Simulation summary

r2SCAN+rVV10 run on LuCd (R-3m) finished: density of states within about 0.4 eV of the Fermi energy = 0.639 states/eV per atom
MS-PBEl run on Pd6AgAu3Sb2 (Cm) (remark: doubtful: it relaxed to a cell whose proportions differ from the given one's by over 8%) finished: density of states within about 0.4 eV of the Fermi energy = 0.414 states/eV per atom